Simulation summary

With transition-state theory on RPBE//r²SCAN+rVV10, we obtain for the reaction O-BH2* + H2O → O-BH(OH)* + H2 (co-reactant's ligand exchange; following O-H* + BH3 → O-BH2* + H2; the grafted B is bonded to one O of the surface) on (101)-oriented alpha-cristobalite SiO2 with a silanol number of 4.9 OH/nm2 (all single silanols) (1.63 nm² supercell) (remark: r2SCAN+rVV10 missed its lab check on barriers) a log10 of the rate constant of crossing the barrier in s⁻¹ (from the adsorbed state, 300 °C) of 6.4 and a log10 of the rate constant of crossing the barrier in s⁻¹ (from the adsorbed state, 400 °C) of 7.2.

With transition-state theory on HSE06-D3(BJ)//r²SCAN+rVV10, we obtain for the reaction C2H4(g) → C2H4* (addition to dangling bonds; one C atom bonds to each site) at the two atoms of one dimer (bare Ge and bare Ge) on otherwise Cl-terminated Ge(001)-(2×1) (2.56 nm² surface cell) (remark: r2SCAN+rVV10 missed its lab check on barriers) a log10 of the rate constant of crossing the barrier in s⁻¹ (from the adsorbed state, 300 °C) of 9.4, a log10 of the rate constant of crossing the barrier in s⁻¹ (from the adsorbed state, 400 °C) of 9.9 and a log10 of the rate constant of crossing the barrier in s⁻¹ (from the adsorbed state, 500 °C) of 10.2.